Computed values

1. monoclinic zirconium(IV) oxide, F$_\text{O}$-Vac$_\text{Zr}$: PBE0 (remark: the host may rearrange around F_O–v_Zr(+1); the host may rearrange around F_O–v_Zr(0); F_O–v_Zr can rearrange into a lower defect) transition level above valence band (+1/0) 1.81 eV
2. SrMg$_3$SiN$_4$ [I4$_1$/a, no. 88], Vac$_\text{Si}$ center: r²SCAN with HSE06 band edges transition level above valence band (-1/-2) 1.87 eV, transition level below conduction band (-1/-2) 1.90 eV, transition level above valence band (-3/-4) 2.55 eV, transition level below conduction band (-3/-4) 1.21 eV
3. Sr$_2$YAg$_5$S$_6$ [C2/m, no. 12], F$_\text{S}$ center, 4i position, fractional coordinates 0.4, 0, 0.27: r²SCAN with HSE06 band edges transition level above valence band (+1/-1) 1.34 eV, transition level below conduction band (+1/-1) 0.95 eV
4. MgZn3Se4 [P-43m], Al on Zn's site: r²SCAN with HSE06 band edges transition level above valence band (+1/0) 2.61 eV, transition level below conduction band (+1/0) 0.03 eV
5. CsTmZnTe3 [Cmcm], Al on Zn's site: DD-RSH-CAM (remark: 4f levels left out) transition level above valence band (+1/-1) 2.25 eV, transition level below conduction band (+1/-1) 0.21 eV
6. 4H-carborundum, Cl$_\text{i}$ center: HSE06 transition level above valence band (+1/0) 2.78 eV, transition level below conduction band (+1/0) 0.36 eV
7. rhombohedral bismuth(III) iodide, Eu$_\text{Bi}$ center: r²SCAN+rVV10 with HSE06 band edges (remark: further charges may be stable) transition level above valence band (0/-1) 1.27 eV, transition level below conduction band (0/-1) 1.81 eV
8. diarsenic triselenide [Pnma, no. 62], N$_\text{Se}$ center, 4c lattice site at (0.21, 0.25, 0.31) in reduced coordinates: HSE06 (remark: The perfect crystal gains by a distortion that a defect or a carrier set off in another calculation, so it is probably unstable at 0 K, and these numbers are for the undistorted form) transition level above valence band (+1/-1) 0.22 eV, transition level below conduction band (+1/-1) 1.05 eV
9. MgGeN2 [I-42d], N vacancy: DD-RSH-CAM transition level above valence band (+3/+2) 1.02 eV, transition level below conduction band (+3/+2) 3.60 eV, transition level above valence band (+2/+1) 1.10 eV, transition level below conduction band (+2/+1) 3.51 eV, transition level above valence band (+1/0) 3.32 eV, transition level below conduction band (+1/0) 1.29 eV
10. 2H-WS2 [P63/mmc], interstitial C: r²SCAN+rVV10 with HSE06 band edges transition level above valence band (0/-1) 0.63 eV, transition level below conduction band (0/-1) 0.95 eV, transition level above valence band (-1/-2) 1.19 eV, transition level below conduction band (-1/-2) 0.39 eV
11. silver fluorophosphate [C2/c, no. 15], Cl$_\text{O}$ center, 8f site at (0.15, 0.15, 0.11): r²SCAN with HSE06 band edges transition level above valence band (+1/-1) 2.02 eV, transition level below conduction band (+1/-1) 0.65 eV
12. BaGaAlTe4 [P4/nbm], Te vacancy: r²SCAN+rVV10 with HSE06 band edges (remark: further charges may be stable) transition level above valence band (+2/+1) 0.61 eV, transition level below conduction band (+2/+1) 1.05 eV, transition level above valence band (+1/0) 0.79 eV, transition level below conduction band (+1/0) 0.87 eV